Simulation summary

At the HSE06 hybrid DFT level, the silicon–tungsten complex ($\mathrm{Si_{Hf}}$–$\mathrm{W_{Hf}}$) in monoclinic hafnium oxide in P2$_1$/c (charge 0, spin 1, about C1 symmetry, nucleus: O with 1 W at 2.03 Å and 2 Hf at 2.05 to 2.14 Å, 2.03 Å from the atom with the most spin) shows a ¹⁷O principal hyperfine coupling constant (smallest in magnitude) of 0.21 MHz, an oxygen-17 hyperfine interaction tensor eigenvalue with the middle absolute value of 1.17 MHz, a largest-magnitude principal value of the ¹⁷O hyperfine tensor of -6.98 MHz and a core spin-polarisation contribution to A$_{iso}$(¹⁷O) of 0.87 MHz.